DFT results

bare c-TaN(100) (distorted), reaction RuCpEt(CO)2 → RuC9H10O2* (in which its C bonds to the surface's N; RuCpEt(CO)2 = dicarbonyl(cyclopentadienyl)(ethyl)ruthenium), 1.54 nm² supercell by r2SCAN+rVV10 (remark: a structure isn't fully relaxed; the ideal slab's distortion is peculiar to this cell) -> C–N separation at the saddle point for the bond that forms 1.77 Å, lower bound on the imaginary frequency of the transition state 455 cm⁻¹